Computed values

crystal, symmetry, case, method, remark, BSE absorption cross-section at the first O K-edge peak [Mb]
monoclinic TaON, C2/m, -, the Bethe-Salpeter equation for an X-ray absorption spectrum (on r²SCAN's bands), at one of O's 2 sites, 2.81
rhombohedral BaGa2Sb2O7, R32, -, the Bethe-Salpeter equation for an X-ray absorption spectrum (on r²SCAN's bands), at one of O's 2 sites, 1.68
walstromite (BaCa2Si3O9), -, -, the Bethe-Salpeter equation for an X-ray absorption spectrum (on r²SCAN's bands), at one of O's 9 sites, 1.86
monoclinic NOF, P21/m, -, the Bethe-Salpeter equation for an X-ray absorption spectrum (on r²SCAN's bands), -, 4.82
orthorhombic Pr2TiO5, Pnma, "element: O, site: O2", the Bethe-Salpeter equation for an X-ray absorption spectrum (on r²SCAN's bands), at one of O's 5 sites, 1.41
orthorhombic BaZn2O3, Cmc21, -, the Bethe-Salpeter equation for an X-ray absorption spectrum (on r²SCAN's bands), at one of O's 2 sites, 2.06
double perovskite La2ZnPtO6, -, -, the Bethe-Salpeter equation for an X-ray absorption spectrum (on r²SCAN's bands), at one of O's 3 sites, 1.65